formula; space group; method; electrons per atom (filled shells, Y 4d); band centre from the Fermi level (filled shells, Y 4d) [eV]; electrons per atom (filled shells, N 2p); band centre from the Fermi level (filled shells, N 2p) [eV]; electrons per atom (filled shells, F 2p); band centre from the Fermi level (filled shells, F 2p) [eV]
Y4N3F; Cmmm; r²SCAN; 1.6; -3.37; 4.1; -4.01; 5.5; -9.77